Q: What does DFT-r2SCAN give for a neutral H vacancy defect (site 2 of 2) in H4NF (P63mc) (calculated in a cell of 36 atoms) (remark: doubtful)?
A: The maximum spin magnetic moment on a single atom is 0.676 Bohr magnetons.

Q: What does DFT (LDA) give for MnCoS2 (R-3m)?
A: The magnetic moment is 1.12 μB per atom.

Task: estimate the DFT-PBE result for SnGeSi2O8 (P1).
Answer: direction-averaged hole mass m_h (harmonic mean) 3.147 m0

Q: What does rVV10 give for W2MoS6 (Cm)?
A: The atomic volume is 18.5 Å^3/atom.

Task: estimate the PBE+rVV10L result for a neutral S vacancy defect (site 2 of 3) in TiSnS3Se (P3m1) (biaxial ε_∥ = +1.6% on (0001), 24 atoms/cell) (remark: doubtful: the moment doesn't fit the electron count, so bands are partly filled on this k-mesh).
Answer: net spin magnetic moment per cell 1.849 Bohr magnetons and maximum spin magnetic moment on a single atom 0.498 Bohr magnetons

Task: estimate the r²SCAN+D3(BJ) result for a (100)-oriented surface of In2O3 (C2/m) (6.4-Å-thick slab).
Answer: ionization energy 6.80 eV
When In2O3 (Ia-3) is measured, the ionisation energy is 8.15 eV.

Q: What does DFT-PBEsol give for a (101)-oriented surface of RuNiSi4 (P4/mmm) (6.4-Å-thick slab)?
A: The work function is 5.06 eV.

Task: estimate the r²SCAN+D3(BJ)-ATM result for a neutral P vacancy defect in ordered In0.5Al0.5As0.75P0.25 (Fmm2) (40-atom host supercell, chemical potentials taken from the elemental phases) (remark: doubtful: it includes the strain energy of another functional's geometry).
Answer: formation energy 3.78 eV

Q: What does DFT-PBEsol give for a (0001)-oriented surface of hcp Zn (P63/mmc) (11.6-Å-thick slab)?
A: The near-Fermi-level density of states (DOS, window half-width ≈ 0.2 eV) is 0.189 states/eV per atom.

Task: estimate the DFT-HSE06 result for BiSbTe3 (C2/m).
Answer: calculated smallest direct gap 0.277 eV

Task: estimate the DFT-PBE result for a (110)-oriented surface of D03 Mg3La (10.5-Å-thick slab) (remark: doubtful: it includes the strain energy of another functional's geometry).
Answer: specific surface energy 0.82 J/m2

Task: estimate the DFT-PBEsol result for Au substituting for Mg in η-MgZn2 (P63/mmc) (1 in 12).
Answer: near-Fermi-level density of states (DOS, window half-width ≈ 0.4 eV) 0.256 states/eV per atom

Q: What does DFT-PBEsol give for a neutral Xe interstitial in BeCd3Zn2S6 (P3m1) (36-atom cell, from the pure elements)?
A: The formation energy is 4.40 eV.

Task: estimate the DFT-PBE result for Bi at the Ga position in Ni3Ga (Pm-3m) (substituted fraction x = 1/8).
Answer: near-Fermi-level density of states (DOS, window half-width ≈ 0.4 eV) 0.873 states/eV per atom, spin polarization near the Fermi level -29.50 %, net spin magnetic moment per cell 5.08 Bohr magnetons and maximum spin magnetic moment on a single atom 0.268 Bohr magnetons

Task: estimate the DFT-PBEsol result for ordered Mg0.5Zn0.375Cd0.125Te (R3m).
Answer: calculated bandgap energy 1.27 eV

Q: What does DFT (LDA) give for a (11-20)-oriented surface of AlCu (P-6m2) (9.8-Å-thick slab)?
A: The specific surface energy is 1.52 J/m2.